DFT results

r²SCAN on PBEsol geometries predicts that randomly placed Zr atoms on Ta sites in Ta (space group Im-3m) (3.0 per 100 lattice sites) has an approximate percentage of the projected density of states at EF on Ta atoms of 98 % and an approximate percentage of the projected density of states at EF on Zr atoms of 2 %. r²SCAN on PBEsol geometries gives randomly placed F atoms on Si sites in NiSi (space group Pnma) (12.0 per 100 lattice sites, or 24% of the Si sites) (remark: the lattice partly rebuilt itself on relaxing; a cell changed shape, which a film might not allow; not fully relaxed) an approximate percentage of the projected density of states at EF on Ni atoms of 85 %, an approximate percentage of the projected density of states at EF on Si atoms of 11 % and an approximate percentage of the projected density of states at EF on F atoms of 4 %. r²SCAN on PBEsol geometries gives random substitution of iridium by tantalum in Ir (iridium) (space group Fm-3m, cubic) (c = 12.0/100 per lattice site) an approximate percentage of the projected density of states at EF on Ir atoms of 93 % and an approximate percentage of the projected density of states at EF on Ta atoms of 7 %. r²SCAN on PBEsol geometries predicts that random substitution of tungsten by palladium in W (tungsten) (space group Im-3m, cubic) (c = 12.0/100 per lattice site) has an approximate percentage of the projected density of states at EF on W atoms of 85 % and an approximate percentage of the projected density of states at EF on Pd atoms of 15 %.